Calculated properties

According to ωB97M-V/SMD//B3LYP-D4, the second saddle point on the path by which water cleaves the Ge–Si bond of the SiGe model compound GeH₂(SiH₃)-SiH₃ in aqueous solution (4 further explicit waters, in pure water, direct path with no adduct; at this point: Ge-O breaks and H transfer) has a q_IAO(central Ge) of 0.60 e and a q_IAO(leaving Si) of -0.13 e. According to ωB97M-V/SMD//B3LYP-D4, the third transition state in the aqueous cleavage of the Ge-Ge bond of Ge(GeH3)2F-GeH3 (a cluster model of germanium) by OH⁻ (3 further explicit waters, etchant at 1 mol/L, associative path; at this point: H transfer) has a q_IAO(central Ge) of 0.95 e and a q_IAO(leaving Ge) of -0.07 e.